First-principles data

Within r2SCAN+rVV10//rev-vdW-DF2, the Langmuir–Hinshelwood step H2* + F* → HF* + H* on the (211) surface of Ir precovered with 14.6 F per nm² (simulation cell of 1.09 nm² in the surface plane) (remark: not checked against measurements; the layer rearranges into a higher form than its reference, and a lower one may exist; an adsorbed state may be short-lived; the layer rearranges into a lower form than its reference; the layer has a lower arrangement that the search missed) is found to have a ΔE_rxn (species adsorbed separately) of -1.53 eV.